r²SCAN+rVV10 predicts that Rb2MgNpS4 (P2/m) has a formation energy of -1.7 eV atom⁻¹.
r2SCAN predicts that LiIn(CN2)2 (#60) has an elastic modulus c44 of 29.5 GPa, an elastic modulus c55 of 10.5 GPa and an elastic modulus c66 of 9.7 GPa.
r²SCAN+rVV10 predicts that Ca2LaIr (#63) has a mean Bader charge on calcium atoms of 1.08 e, a mean Bader charge on lanthanum atoms of 0.48 e and a mean Bader charge on iridium atoms of -2.63 e.
r²SCAN+U+rVV10 predicts that PbMnO3 (#13) has a nearest-neighbour Mn–O distance of 1.90 Å and a nearest-neighbour Pb–O distance of 2.29 Å.
r²SCAN shifted to the HSE06 gap gives Ba2LuBiO6 (#225) a RI (long-wavelength limit) of 2.06, an ε_inf of 4.24, a n(589 nm) of 2.12, an Abbe number (νd) of 21, a photon energy at which the direct absorption coefficient reaches 1 μm⁻¹ of 3.60 eV and a calculated absorption onset energy minus bandgap of 0.17 eV.
r2SCAN gives MgHfRhZn (F-43m) an unscreened intraband plasma energy of 5.01 eV, a lowest plasmon energy of 13.66 eV, an absorptance averaged over the solar spectrum in the opaque limit of 43 %, a T_vis of a 10 nm film of 39 % and an average interband contribution to Im(ε) in the 800–2500 nm range of 31.
r²SCAN+U+rVV10 predicts that In3VCl6 (#14) has an energy above hull (E_hull) of 86 meV atom⁻¹ and a mass density of 3.83 g/cc.
r2SCAN gives Pr3Ni6Si2 (#229) a 450 nm reflectance of 51 %, a 550 nm reflectance of 60 %, a 633 nm reflectance of 69 % and a 650 nm reflectance of 69 %.
r²SCAN+U gives CeCmV2O8 (#119) a mean atomic volume of 15 A^3/atom.
r2SCAN gives Y3Ru2Pd (#123) a 450 nm reflectance of 45 %, a 550 nm reflectance of 43 %, a 633 nm reflectance of 53 % and a 650 nm reflectance of 54 %.
r²SCAN+rVV10 gives CaLaAgTe2Se (#63) a density of states effective mass for electrons of 0.98 m_e, a NC (300 K) of 2.4e+19 per cm³, an energy offset of the second conduction band from the first of 0.15 eV, a hole effective mass of 0.69 m_e, a hole DOS effective mass of 0.66 m_e and an effective density of states in the valence band at 300 K of 1.3e+19 per cm³.
r²SCAN+U gives Bi4MnFe3O12 (#1) an effective mass mn* for electrons 2° away from the a axis of 3.8 m_e and an effective electron mass at 10° to the b* axis of 11 m_e.
r2SCAN gives Sr2Sc2Si2O (#139) a shear modulus μ of 48.8 GPa, a modulus of elasticity in tension of 116 GPa, a Poisson ratio (ν) of 0.19, a mass density of 3.57 g/cc, a bulk modulus of elasticity of 59.7 GPa and a universal anisotropy of 0.57.
r2SCAN gives YIrIn2 (Cmcm) a CIELAB lightness L* of 76, an a* of 1, a colour coordinate b* of 0.00 and a C* (CIELAB color) of 1.
r2SCAN gives LaInO3 (P63cm) an average QTAIM atomic volume of La of 18.2 Å^3, an average QTAIM atomic volume of In of 14.4 Å^3 and an average QTAIM atomic volume of O of 15.3 Å^3.
r²SCAN+U predicts that beta-CrO(OH) (#31) has an effective mass of electrons of 1.90 m_e.
r2SCAN gives Ca3Ga2 (#15) a Re(ε) at 633 nm of -8.3 and an imaginary relative permittivity (2nk) at 633 nm of 14.
r²SCAN+U shifted to the HSE06 gap predicts that CsFePaO5 (#15) has a RI (long-wavelength limit) of 2.24, an ε_inf of 5.00, a n(589 nm) of 2.69, a birefringence Δn at long wavelengths of 0.375, a birefringence at a wavelength of 589 nm of 1.163 and a photon energy at which the direct absorption coefficient reaches 1 μm⁻¹ of 1.71 eV.
r2SCAN gives Sr3TaO6 (#12) a Sr 4d partial density of states at the Fermi level per eV per Sr atom of 0.043, a Ta 5d partial density of states at the Fermi level per eV per Ta atom of 0.007 and an O 2p partial density of states at the Fermi level per eV per O atom of 0.64.
r2SCAN gives MgNi3As2 (#12) a mean Bader charge on magnesium atoms of 1.65 e, a mean Bader charge on nickel atoms of -0.12 e and a mean Bader charge on arsenic atoms of -0.65 e.
r²SCAN + spin-orbit coupling predicts that Ti5V8 (R-3m) has a spin-only saturation magnetization μ₀M_s of 0.22 T.
r²SCAN + spin-orbit coupling gives Li4NiPtO6 (#5) a r²SCAN bandgap including SOC of 0.93 eV.
r2SCAN predicts that Ca3Cm2Sb3O14 (#2) has a nearest-neighbour Sb–O distance of 1.95 Å, a shortest Cm–O bond length of 2.14 Å and a nearest-neighbour Ca–O distance of 2.26 Å.
r²SCAN+rVV10 gives Y8PtSb3Te4 (#166) a worst-axis resistivity scaling figure of merit ρ0 × λ of 42.8 ×10⁻¹⁶ Ω m² and a degree of spin polarization of the current of -7 %.